Computed values

Compound; Symmetry; Method; Result
Pt2VSe6; P21/m; r2SCAN+rVV10; "V-projected spin moment magnitude from a calculation with spin-orbit coupling 1.34 Bohr magnetons; net spin moment μS from a spin-orbit calculation 1.11 μB per formula unit"
NaCu2AcF8; I422; r2SCAN+U; Cu-projected spin moment magnitude from a calculation with spin-orbit coupling 0.79 Bohr magnetons
Ba3Th2PuN6; C2/m; r2SCAN meta-GGA; "Pu-projected spin moment magnitude from a calculation with spin-orbit coupling 3.50 Bohr magnetons; net spin moment μS from a spin-orbit calculation 3.83 μB per formula unit"
VNi5Pt6; Cmmm; r2SCAN meta-GGA; "V-projected spin moment magnitude from a calculation with spin-orbit coupling 0.69 Bohr magnetons; Pt-projected spin moment magnitude from a calculation with spin-orbit coupling 0.23 Bohr magnetons; net spin moment μS from a spin-orbit calculation 4.34 μB per formula unit"
Cr2Os3Ir3; Pm; r2SCAN meta-GGA; Cr-projected spin moment magnitude from a calculation with spin-orbit coupling 1.34 Bohr magnetons
UNi5Ge3; Pnma; r2SCAN meta-GGA; U-projected spin moment magnitude from a calculation with spin-orbit coupling 1.96 Bohr magnetons
NpHBr5; C2/c; r2SCAN+rVV10; "Np-projected spin moment magnitude from a calculation with spin-orbit coupling 2.80 Bohr magnetons; net spin moment μS from a spin-orbit calculation 2.88 μB per formula unit"
SrBiMnFeO6; R3; r2SCAN+U; "Mn-projected spin moment magnitude from a calculation with spin-orbit coupling 2.77 Bohr magnetons; Fe-projected spin moment magnitude from a calculation with spin-orbit coupling 3.92 Bohr magnetons; net spin moment μS from a spin-orbit calculation 7.99 μB per formula unit"